Computed values

1. H-terminated Si(111), reaction Si(SiH3)4(g) + H* → Si(SiH3)3* + SiH4(g) (exchange with a surface group; the two bonds swap partners) at a surface Si atom, 1.15 nm² simulation cell: r²SCAN+rVV10 interatomic distance of the newly created Si-Si bond in the reaction product 2.37 angstrom